Computed values

compound & space group & method & volume [A^3/atom] \\
\hline
TiPbF6 & No. 166 & r2SCAN & 13.2 \\